- homogeneous gas-phase protolytic reaction between IrF$_6$ and CH$_3$SH producing Ir(CH$_3$S)F$_5$ and HF: PW6B95-D3(BJ)//ωB97X-D3(BJ) (remark: the same calculation in ωB97M-V missed its lab check on activation energies; one step's saddle wasn't found in DFT; strong spin-orbit coupling is left out) transition-state enthalpy at 298 K (relative to the separated reactants, quartet path, step 2 of 2) 4.6 kJ/mol